crystal  space group  theory  remark  ω_max(Γ) [cm-1]
tetragonal MgLa₂Zn₃  P4/mmm, #123  SevenNet-0 (machine-learned potential)  without LO-TO splitting  184
tetragonal Cu₅PtNi₂  I4/mmm, #139  EAM (force field)  without LO-TO splitting  293